Computed values

crystal	space group	system	functional	remark	result
La2NiN2	Fmmm	-	N12	-	electronic DOS in a window of about ±0.4 eV centered on the Fermi energy 0.426 states/eV per atom
AuNi2Sn4	R-3m	(10-11)-oriented surface, d_slab = 10.9 Å	SG4	-	electronic DOS in a window of about ±0.2 eV centered on the Fermi energy 0.381 states/eV per atom
InPd2Zr3	P4/mmm	(110)-oriented surface, d_slab = 4.4 Å	PBEsol+DMFT	-	max. long-lived d moment (PM state) 0.013 μB; largest instantaneous d-shell moment m_inst 0.818 μB; quasi-particle mass in units of the bare band mass 1.004
Mo3InS3	P63/m	-	PBEsol	without LO-TO splitting	maximum zone-center phonon frequency (no LO-TO splitting) 363 1/cm
LiNa3O5W	P-1	(001)-oriented surface, d_slab = 14.1 Å	PET-OMAD-S (machine-learned potential)	-	specific surface energy 0.56 J m⁻²
IrV11	C2/m	-	r2SCAN	-	lattice parameter along the a axis 7.318 angstrom; lattice constant b 12.55 angstrom; cell parameter along the c axis 4.234 angstrom
ordered LaPd2Sb1.5As0.5	P-4m2	neutral Pd_Sb (5-fold site), 30-atom simulation cell	r2SCAN	-	electronic DOS in a window of about ±0.4 eV centered on the Fermi energy 0.452 states/eV per atom
Pt2PdB	Cmcm	(110) surface, 9.7 Å film	PBEsol	-	specific surface energy 1.92 J m⁻²